Simulation summary

Sr3Ir2Ge4 [#12] by DFT-r2SCAN -> rigidity modulus 35.3 GPa, Young's modulus E 89.9 GPa, Poisson's ratio (μ) 0.27, theoretical density 7.48 g/cm³, bulk modulus B 65.6 GPa, universal anisotropy index (5G_V/GR + KV/KR − 6) 0.87
Sc2ZrSn [#123] by DFT-r2SCAN -> atomic volume 22.8 Å³ per atom